When an interstitial H atom adjacent to substitutional Cl on the O site in Cu<sub>2</sub>O (#224) (charge 0, atom: Cu with 1 O at 1.96 Å, 1 Cl at 2.19 Å and 2 Cu at 2.41 to 2.52 Å, part of the defect) is calculated with PBEsol ΔSCF on r²SCAN geometries (remark: such values missed their lab check, which had only other elements), the Cu 2p core-level shift (CLS) referenced to the ideal bulk crystal is -0.14 eV.
When an interstitial Cu atom adjacent to substitutional Zr on the Hf site in m-HfO<sub>2</sub> (charge +1, atom: Cu with 4 O at 1.91 to 2.44 Å, 2 Hf at 2.57 to 2.68 Å and 1 Zr at 2.70 Å, part of the defect) is calculated with HSE06 ΔSCF on r²SCAN geometries (remark: such values missed their lab check, which had only other elements), the Cu 2p binding energy minus that of copper substituting for hafnium in charge state -3 is 3.32 eV.
We ran PBEsol ΔSCF on r²SCAN geometries on substitutional Si on the Ga site adjacent to substitutional Cu on the Ga site in zinc-blende GaAs (#216) (charge -1, atom: Cu with 4 As at 2.35 to 2.37 Å, part of the defect) (remark: such values missed their lab check, which had only other elements; one k-point can split like atoms by about 0.3 eV) and found that its Cu 2p binding energy minus that of copper substituting for gallium in charge state -2 is 0.27 eV.